According to MACE-MPA-0 (machine-learned potential), W3MoO12 (P4) (-1.5% biaxial strain in the (001) plane) has a lowest Γ-point phonon frequency excluding acoustic modes (imaginary reported as negative) of -49.67 cm^-1.

According to rigid-ion Morse (force field), CaZrO3 (R-3) has a lowest Γ-point phonon frequency excluding acoustic modes (imaginary reported as negative) of 212.7 cm^-1.

At the optB88-vdW level, hcp Au (P63/mmc) (-0.5% biaxial strain in the (11-20) plane) shows a lowest Γ-point phonon frequency excluding acoustic modes (imaginary reported as negative) of 37.46 cm^-1.

According to SevenNet-l3i5 (machine-learned potential), NiSi2 (Fm-3m) (+2% biaxial strain in the (111) plane) has a lowest Γ-point phonon frequency excluding acoustic modes (imaginary reported as negative) of 242.7 cm^-1.

According to PET-OMat-S (machine-learned potential), ScTlSe$_2$ (No. 166) (-2.4% [0001] uniaxial strain) has a lowest Γ-point phonon frequency excluding acoustic modes (imaginary reported as negative) of 48.29 cm^-1.

According to PET-OMAD-S (machine-learned potential), ZrAl$_2$ (No. 70) has a lowest Γ-point phonon frequency excluding acoustic modes (imaginary reported as negative) of 25.91 cm^-1.

According to DFT-LDA, TiTaSi$_2$ (No. 47) has a lowest Γ-point phonon frequency excluding acoustic modes (imaginary reported as negative) of -64.73 cm^-1.

At the PET-OMAD-S (machine-learned potential) level, CoNiAl$_2$ (No. 123) (+2.4% biaxial strain parallel to (100)) shows a lowest Γ-point phonon frequency excluding acoustic modes (imaginary reported as negative) of 166.1 cm^-1.

According to MACE-MPA-0 (machine-learned potential), NbZrO$_4$ (No. 115) has a lowest Γ-point phonon frequency excluding acoustic modes (imaginary reported as negative) of 39.61 cm^-1.

At the PET-OMat-S+D3(BJ) (machine-learned potential) level, InGa$_3$S$_4$ (No. 156) shows a lowest Γ-point phonon frequency excluding acoustic modes (imaginary reported as negative) of 23.60 cm^-1.

According to SevenNet-0 (machine-learned potential), La$_3$LuO$_6$ (No. 148) has a lowest Γ-point phonon frequency excluding acoustic modes (imaginary reported as negative) of 65.78 cm^-1.

At the DFT-LDA level, GaAlN$_2$ (No. 160) (+3% biaxial strain parallel to (11$\bar{2}$0)) shows a lowest Γ-point phonon frequency excluding acoustic modes (imaginary reported as negative) of 179.9 cm^-1.